Simulation summary

formula & space group & system & functional & result & lab value \\
\hline
orthorhombic ordered TiNb₀.₅Ta₀.₅Co₂Si₂ & Pmm2 & - & PBEsol & average volume per atom 12.9 Å³ per atom & - \\
Hf4AuC2P & P-6m2 & (11-20) surface, 6.6 Å film & r2SCAN & density of electronic states g(E) within roughly 0.2 eV on either side of the Fermi level 0.469 states/eV per atom & - \\
tetragonal CaFAt & P4/nmm & - & PET-MAD-S 1.6+D3(BJ) (machine-learned potential) & heat of formation -3.02 eV/atom & - \\
Ti₂TaBi & - & film, in (110) orientation,, roughly 12 Å in thickness, outermost Bi sites occupied by Sb & LDA & computed band gap 0.00 eV & - \\
orthorhombic tin monoxide (SnO) & Pca2₁ & nanosheet, layer number N = 1 & HSE06 & computed lowest direct bandgap 3.788 eV; harmonic mean of the directional hole effective masses 0.912 m₀ & bulk SnO (P4/nmm): smallest direct gap 2.27 eV \\
ScHf2Pt2 & P4/mbm & - & LDA & density of electronic states g(E) within roughly 0.4 eV on either side of the Fermi level 0.952 states/eV per atom & - \\
triclinic K₂PbSSe & P1̄ & neutral Va_S center, 30-atom simulation cell & HSE12s & computed widest band gap in the vicinity of the Fermi level 1.001 eV; computed electronic gap between occupied and empty levels 1.001 eV & - \\
Na2PtTe2 & Cmc21 & (010) surface, 11.4 Å film & BEEF-vdW & E_vac − E_VBM 4.61 eV & - \\